Computed values

When the reaction H(g) → H(surface) on 11.2 H/nm² adsorbed on the initially bare 4H-SiC (112̄0) surface (1.07 nm² cell) is calculated with rev-vdW-DF2//r2SCAN+rVV10 (remark: r2SCAN+rVV10 missed its lab check on metals), the mean ΔE_rxn from zero up to this coverage is -3.64 eV.
We ran r2SCAN+rVV10 on the reaction 1/2 Cl2(g) → Cl(surface) on bare Au(100) following chlorine adsorption, 11.9 × 10¹⁴ cm⁻² Cl added (1.34 nm² cell) (remark: this method missed its lab check; a rebuilt layer, which a real surface needn't reach) and found that its mean ΔE_rxn from zero up to this coverage is -1.02 eV and its ΔE_r averaged over the coverage interval starting at 8.9 nm⁻² and ending at this coverage is -0.55 eV.